We ran DFT-r2SCAN on Na$_{2}$In [No. 20] and found that its states at the Fermi level per eV per atom of its element (In 5s) is 0.016 and its states at the Fermi level per eV per atom of its element (In 5p) is 0.15.

When Ca$_{2}$Ir$_{2}$ZnAl [No. 72] is calculated with DFT-r2SCAN, the states at the Fermi level per eV per atom of its element (Ca 3d) is 0.21, the states at the Fermi level per eV per atom of its element (Ir 5d) is 0.18, the states at the Fermi level per eV per atom of its element (Zn 3d) is 0.008 and the states at the Fermi level per eV per atom of its element (Al 3p) is 0.19.

We ran DFT-r2SCAN on CoFeGe₄ [Cmmm] and found that its states at the Fermi level per eV per atom of its element (Fe 3d) is 0.45, its states at the Fermi level per eV per atom of its element (Co 3d) is 0.21, its states at the Fermi level per eV per atom of its element (Ge 4s) is 0.018 and its states at the Fermi level per eV per atom of its element (Ge 4p) is 0.11.

We ran DFT-r2SCAN on FePd$_{6}$Ag$_{3}$ [No. 11] and found that its states at the Fermi level per eV per atom of its element (Fe 3d) is 0.64, its states at the Fermi level per eV per atom of its element (Pd 4d) is 0.48 and its states at the Fermi level per eV per atom of its element (Ag 4d) is 0.073.

When CaPd$_{6}$Ga$_{12}$ [No. 166] is calculated with DFT-r2SCAN, the states at the Fermi level per eV per atom of its element (Ca 3d) is 0.12, the states at the Fermi level per eV per atom of its element (Pd 4d) is 0.11, the states at the Fermi level per eV per atom of its element (Ga 4s) is 0.059 and the states at the Fermi level per eV per atom of its element (Ga 4p) is 0.17.

When RhTa$_{3}$S$_{6}$ [No. 182] is calculated with DFT-r2SCAN, the states at the Fermi level per eV per atom of its element (Rh 4d) is 0.82, the states at the Fermi level per eV per atom of its element (Ta 5d) is 0.47 and the states at the Fermi level per eV per atom of its element (S 3p) is 0.13.

When Pd$_{4}$AuBi [No. 12] is calculated with DFT-r2SCAN, the states at the Fermi level per eV per atom of its element (Pd 4d) is 0.34, the states at the Fermi level per eV per atom of its element (Au 5d) is 0.15, the states at the Fermi level per eV per atom of its element (Bi 6s) is 0.10 and the states at the Fermi level per eV per atom of its element (Bi 6p) is 0.50.

We ran DFT-r2SCAN on La2Ni3PtSi4 [P-4m2] and found that its states at the Fermi level per eV per atom of its element (La 5d) is 0.72, its states at the Fermi level per eV per atom of its element (La 4f) is 0.083, its states at the Fermi level per eV per atom of its element (Ni 3d) is 0.56, its states at the Fermi level per eV per atom of its element (Pt 5d) is 0.53 and its states at the Fermi level per eV per atom of its element (Si 3p) is 0.39.

When CaCuSn$_{2}$ [No. 63] is calculated with DFT-r2SCAN, the states at the Fermi level per eV per atom of its element (Ca 3d) is 0.24, the states at the Fermi level per eV per atom of its element (Cu 3d) is 0.086, the states at the Fermi level per eV per atom of its element (Sn 5s) is 0.048 and the states at the Fermi level per eV per atom of its element (Sn 5p) is 0.29.

When Mg$_{3}$Pd$_{2}$Al$_{9}$ [No. 71] is calculated with DFT-r2SCAN, the states at the Fermi level per eV per atom of its element (Pd 4d) is 0.14 and the states at the Fermi level per eV per atom of its element (Al 3p) is 0.28.

We ran r2SCAN+rVV10 on ZnSbN [No. 8] and found that its states at the Fermi level per eV per atom of its element (Zn 3d) is 0.011, its states at the Fermi level per eV per atom of its element (Sb 5s) is 0.017, its states at the Fermi level per eV per atom of its element (Sb 5p) is 0.42 and its states at the Fermi level per eV per atom of its element (N 2p) is 0.001.

We ran DFT-r2SCAN on Dy12Mn5C15 [P-62m] and found that its states at the Fermi level per eV per atom of its element (Dy 5d) is 0.37, its states at the Fermi level per eV per atom of its element (Mn 3d) is 0.58 and its states at the Fermi level per eV per atom of its element (C 2p) is 0.13.

We ran DFT-r2SCAN on Sc2V3Si4 [P41212] and found that its states at the Fermi level per eV per atom of its element (Sc 3d) is 0.39, its states at the Fermi level per eV per atom of its element (V 3d) is 0.83 and its states at the Fermi level per eV per atom of its element (Si 3p) is 0.075.

We ran DFT-r2SCAN on Pd$_{3}$Al$_{7}$ [No. 229] and found that its states at the Fermi level per eV per atom of its element (Pd 4d) is 0.089 and its states at the Fermi level per eV per atom of its element (Al 3p) is 0.21.

We ran DFT-r2SCAN on Sc$_{3}$IrPd$_{2}$Sn$_{3}$ [No. 189] and found that its states at the Fermi level per eV per atom of its element (Sc 3d) is 0.53, its states at the Fermi level per eV per atom of its element (Ir 5d) is 0.18, its states at the Fermi level per eV per atom of its element (Pd 4d) is 0.095, its states at the Fermi level per eV per atom of its element (Sn 5s) is 0.007 and its states at the Fermi level per eV per atom of its element (Sn 5p) is 0.19.

We ran DFT-r2SCAN on LaPt$_{3}$P [No. 107] and found that its states at the Fermi level per eV per atom of its element (La 5d) is 0.37, its states at the Fermi level per eV per atom of its element (La 4f) is 0.072, its states at the Fermi level per eV per atom of its element (Pt 5d) is 0.34 and its states at the Fermi level per eV per atom of its element (P 3p) is 0.40.